- AuAg2Zn (P4/mmm): PET-OMat-S (machine-learned potential) formation energy -0.11 eV/atom